Within DD-PBE0 on HSE06 geometries, the N–B complex (N_Si–B_Si) in diamond cubic silicon (Fd-3m) (charge -1, spin 1/2, about C3v symmetry, nucleus: Si with 4 Si at 2.36 to 2.38 Å, 3.78 Å from the atom with the most spin, mean of 6 alike) (remark: sensitive to the k-mesh; the isotropic part lacks core polarization) is found to have a ²⁹Si isotropic hf coupling (A_xx + A_yy + A_zz)/3 of -9.63 MHz and a b(²⁹Si) (A∥ = a + 2b) of -1.02 MHz.